Calculated properties

AlGeTe (R-3m, rhombohedral) | r²SCAN+rVV10 | density: 4.47 g/cm³ | E_hull (compound itself excluded from the hull): -36 meV atom⁻¹ | cohesion energy: 3.77 eV per atom
Rh5La6 (Pnnm, orthorhombic) | r2SCAN | density: 7.54 g/cm³ | E_hull (compound itself excluded from the hull): 0 meV atom⁻¹ | cohesion energy: 5.38 eV per atom | total density of states (TDOS) at E_F: 0.46 per eV per atom